formula, system, functional, remark, activation energy from the adsorbed state [eV], ΔE‡ measured from the separated reactants [eV], "backward activation energy E_a,b (adsorbed products as reference) [eV]", "overall energy barrier (largest increase from any state to a subsequent one, including desorption) [eV]"
clean α-quartz SiO2(0001) with siloxane-bridge termination, "etch step (*O)3SiF + HF(g) + NH3(g) → (*O)2SiF2 + *OH + NH3(g) (HF breaking the Si-O back bond, with NH3 as the proton's relay; once the site has reacted with 1 HF), in-plane cell area of 1.44 nm²", HSE06-D3(BJ)//r2SCAN+rVV10 with a ωB97M-V cluster correction, r2SCAN+rVV10 missed its lab check on barriers, 0.31, -0.59, 0.14, 0.68